{"formula": "Ca2ZnIn8", "sg": "P4/mmm", "xc": "r²SCAN", "volume-normalized absorption cross section of a small nanosphere in water (400–700 nm) [μm²/μm³]": 11, "volume-normalized absorption cross section of a small nanosphere in water (700–1350 nm) [μm²/μm³]": 2.0}
{"formula": "CaMgIn", "sg": "No. 62", "xc": "r²SCAN", "volume-normalized absorption cross section of a small nanosphere in water (400–700 nm) [μm²/μm³]": 20, "volume-normalized absorption cross section of a small nanosphere in water (700–1350 nm) [μm²/μm³]": 5.4}
{"formula": "Rh3CuIn2", "sg": "No. 123", "xc": "r²SCAN", "volume-normalized absorption cross section of a small nanosphere in water (400–700 nm) [μm²/μm³]": 18, "volume-normalized absorption cross section of a small nanosphere in water (700–1350 nm) [μm²/μm³]": 5.9}
{"formula": "Pu2ClF6", "sg": "No. 71", "xc": "r²SCAN+U", "volume-normalized absorption cross section of a small nanosphere in water (400–700 nm) [μm²/μm³]": 2.1, "volume-normalized absorption cross section of a small nanosphere in water (700–1350 nm) [μm²/μm³]": 0.22}
{"formula": "CaIr4B4", "sg": "No. 86", "xc": "r²SCAN", "volume-normalized absorption cross section of a small nanosphere in water (400–700 nm) [μm²/μm³]": 11, "volume-normalized absorption cross section of a small nanosphere in water (700–1350 nm) [μm²/μm³]": 4.7}
{"formula": "Pt3AuZn8", "sg": "No. 139", "xc": "r²SCAN", "volume-normalized absorption cross section of a small nanosphere in water (400–700 nm) [μm²/μm³]": 18, "volume-normalized absorption cross section of a small nanosphere in water (700–1350 nm) [μm²/μm³]": 2.8}
{"formula": "Y3Cu3Zn8", "sg": "No. 71", "xc": "r²SCAN", "volume-normalized absorption cross section of a small nanosphere in water (400–700 nm) [μm²/μm³]": 23, "volume-normalized absorption cross section of a small nanosphere in water (700–1350 nm) [μm²/μm³]": 3.8}
{"formula": "Sc6CO2N2", "sg": "No. 12", "xc": "r²SCAN", "volume-normalized absorption cross section of a small nanosphere in water (400–700 nm) [μm²/μm³]": 22, "volume-normalized absorption cross section of a small nanosphere in water (700–1350 nm) [μm²/μm³]": 13}
{"formula": "TiSn", "sg": "No. 62", "xc": "r²SCAN", "volume-normalized absorption cross section of a small nanosphere in water (400–700 nm) [μm²/μm³]": 15, "volume-normalized absorption cross section of a small nanosphere in water (700–1350 nm) [μm²/μm³]": 5.8}
{"formula": "Mg2RhPt", "sg": "No. 225", "xc": "r²SCAN", "volume-normalized absorption cross section of a small nanosphere in water (400–700 nm) [μm²/μm³]": 21, "volume-normalized absorption cross section of a small nanosphere in water (700–1350 nm) [μm²/μm³]": 4.9}
{"formula": "Ca3HfPt4", "sg": "No. 123", "xc": "r²SCAN", "volume-normalized absorption cross section of a small nanosphere in water (400–700 nm) [μm²/μm³]": 32, "volume-normalized absorption cross section of a small nanosphere in water (700–1350 nm) [μm²/μm³]": 3.4}
{"formula": "cubic YbH2", "xc": "r²SCAN", "volume-normalized absorption cross section of a small nanosphere in water (400–700 nm) [μm²/μm³]": 15, "volume-normalized absorption cross section of a small nanosphere in water (700–1350 nm) [μm²/μm³]": 31}
{"formula": "LaGa4Al2", "sg": "No. 71", "xc": "r²SCAN", "volume-normalized absorption cross section of a small nanosphere in water (400–700 nm) [μm²/μm³]": 10, "volume-normalized absorption cross section of a small nanosphere in water (700–1350 nm) [μm²/μm³]": 2.8}
{"formula": "Mg8NiRh2", "sg": "No. 12", "xc": "r²SCAN", "volume-normalized absorption cross section of a small nanosphere in water (400–700 nm) [μm²/μm³]": 18, "volume-normalized absorption cross section of a small nanosphere in water (700–1350 nm) [μm²/μm³]": 5.7}
{"formula": "Nb2FeAu", "sg": "No. 123", "xc": "r²SCAN", "volume-normalized absorption cross section of a small nanosphere in water (400–700 nm) [μm²/μm³]": 13, "volume-normalized absorption cross section of a small nanosphere in water (700–1350 nm) [μm²/μm³]": 3.5}
{"formula": "WMoMn2P4", "sg": "No. 187", "xc": "r²SCAN", "volume-normalized absorption cross section of a small nanosphere in water (400–700 nm) [μm²/μm³]": 12, "volume-normalized absorption cross section of a small nanosphere in water (700–1350 nm) [μm²/μm³]": 5.2}